| Crystal | Symmetry | Functional | Result | lab value |
|---|---|---|---|---|
| InBN2 | Pmm2 | r2SCAN+rVV10 | density ρ 5.181 g/cc; mean nearest-neighbour distance 1.596 Å; lattice parameter along the a axis 2.855 Å; b-axis lattice constant 6.223 Å; unit-cell edge length c 5.542 Å; ⟨d⟩ from the In site to its 3 NNs 2.021 Å | - |
| PdCl2 | P42/mnm | LDA | density ρ 4.967 g/cc; mean nearest-neighbour distance 2.414 Å; lattice parameter along the a axis 5.677 Å; unit-cell edge length c 3.679 Å; ⟨d⟩ from the Pd site to its 6 NNs 2.426 Å | PdCl2 (orthorhombic, Pnnm): density = 4 g/cm³ (291 K) |
| monoclinic SnHfSiO6 | P2, no. 3 | GGA-PBE | density ρ 3.811 g/cc; mean nearest-neighbour distance 1.770 Å; lattice parameter along the a axis 5.635 Å; b-axis lattice constant 6.356 Å; unit-cell edge length c 5.741 Å; lattice parameter β (conventional cell) 116.8 deg | - |
| HfMg | Cmcm | r²SCAN | density ρ 7.669 g/cc; mean nearest-neighbour distance 2.899 Å; lattice parameter along the a axis 3.107 Å; b-axis lattice constant 12.25 Å; unit-cell edge length c 4.613 Å; ⟨d⟩ from the Mg site to its 11 NNs 3.138 Å | - |
| tetragonal Pb2STe | P4/mmm, no. 123 | GGA-PBEsol | density ρ 7.987 g/cc; mean nearest-neighbour distance 3.097 Å; lattice parameter along the a axis 4.379 Å; unit-cell edge length c 6.224 Å; smallest separation between any lead atom and another atom 3.097 Å | - |
| rhombohedral Mg5Zn3S8 | R3m, no. 160 | GGA-PBEsol | density ρ 3.548 g/cc; mean nearest-neighbour distance 2.551 Å; lattice parameter along the a axis 3.624 Å; unit-cell edge length c 70.89 Å; ⟨d⟩ from the S site to its 6 NNs 2.561 Å | - |
| tetragonal Pb2ZrTiO6 | P4/mmm, no. 123 | r²SCAN | density ρ 8.110 g/cc; mean nearest-neighbour distance 2.159 Å; lattice parameter along the a axis 5.710 Å; unit-cell edge length c 4.079 Å; ⟨d⟩ from the Pb site to its 12 NNs 2.865 Å | - |
| triclinic Sc8YInN10 | P-1, no. 2 | GGA-PBE | density ρ 4.859 g/cc; mean nearest-neighbour distance 2.230 Å; lattice parameter along the a axis 5.614 Å; b-axis lattice constant 6.467 Å; unit-cell edge length c 7.251 Å; ⟨d⟩ from the Y site to its 6 NNs 2.352 Å | - |